[r²SCAN+rVV10] BiCdSrH(101) surface (space group P4/nmm): surface energy γ = 0.6 J m-2
[r2SCAN] Sr2P6O17 (space group P21): calculated Eg = 6.3 eV
[r2SCAN] Ca2HfO4 (space group C2/m), (110) surface (remark: perhaps lowered by a distortion): surface energy γ = 0.8 J m-2
[r²SCAN+rVV10] CuHf(001) surface (space group P4/nmm): surface energy γ = 2.1 J m-2